Calculated properties

[r²SCAN] intermetallic La2IrZn16 (space group R3m): plasma frequency ωp = 3.00 eV, Fermi velocity vF (rms) = 3.58 ×10⁵ m/s, product of resistivity and mean free path = 21.8 ×10⁻¹⁶ Ω m², ωp,min = 2.94 eV, plasma frequency along the direction where it is highest = 3.11 eV, figure of merit ρλ along the optimal transport axis = 20.7 ×10⁻¹⁶ Ω m²
[r2SCAN+U] Rb5Pu2F12 (rubidium plutonium fluoride) (space group C2/m): plasma frequency ωp = 0.24 eV, Fermi velocity vF (rms) = 0.27 ×10⁵ m/s, product of resistivity and mean free path = 249 ×10⁻¹⁶ Ω m², ωp,min = 0.01 eV, plasma frequency along the direction where it is highest = 0.41 eV, figure of merit ρλ along the optimal transport axis = 83.4 ×10⁻¹⁶ Ω m²
[r²SCAN] La2PdGe3 (lanthanum palladium germanide) (space group Pmm2): plasma frequency ωp = 2.86 eV, Fermi velocity vF (rms) = 4.82 ×10⁵ m/s, product of resistivity and mean free path = 30.9 ×10⁻¹⁶ Ω m², ωp,min = 2.34 eV, plasma frequency along the direction where it is highest = 3.28 eV, figure of merit ρλ along the optimal transport axis = 26.3 ×10⁻¹⁶ Ω m²
[r²SCAN] intermetallic Cu8Zn2Al (space group C2/m): plasma frequency ωp = 8.15 eV, Fermi velocity vF (rms) = 10.8 ×10⁵ m/s, product of resistivity and mean free path = 8.27 ×10⁻¹⁶ Ω m², ωp,min = 7.73 eV, plasma frequency along the direction where it is highest = 8.39 eV, figure of merit ρλ along the optimal transport axis = 7.83 ×10⁻¹⁶ Ω m²
[r²SCAN] Sc4GaN2S (space group P-6m2): plasma frequency ωp = 3.43 eV, Fermi velocity vF (rms) = 4.16 ×10⁵ m/s, product of resistivity and mean free path = 17.8 ×10⁻¹⁶ Ω m², ωp,min = 1.10 eV, plasma frequency along the direction where it is highest = 4.12 eV, figure of merit ρλ along the optimal transport axis = 12.3 ×10⁻¹⁶ Ω m²
[r2SCAN+rVV10] AgBiGeTe3 (space group P21/m): plasma frequency ωp = 0.44 eV, Fermi velocity vF (rms) = 2.33 ×10⁵ m/s, product of resistivity and mean free path = 654 ×10⁻¹⁶ Ω m², ωp,min = 0.32 eV, plasma frequency along the direction where it is highest = 0.50 eV, figure of merit ρλ along the optimal transport axis = 534 ×10⁻¹⁶ Ω m²
[r²SCAN] intermetallic ZrIrPdGa (space group F-43m): plasma frequency ωp = 4.67 eV, Fermi velocity vF (rms) = 5.23 ×10⁵ m/s, product of resistivity and mean free path = 12.3 ×10⁻¹⁶ Ω m²
[r²SCAN] Ca2IrO4 (calcium iridium oxide) (space group I41/acd): plasma frequency ωp = 2.23 eV, Fermi velocity vF (rms) = 2.84 ×10⁵ m/s, product of resistivity and mean free path = 30.7 ×10⁻¹⁶ Ω m², ωp,min = 0.24 eV, plasma frequency along the direction where it is highest = 2.72 eV, figure of merit ρλ along the optimal transport axis = 20.6 ×10⁻¹⁶ Ω m²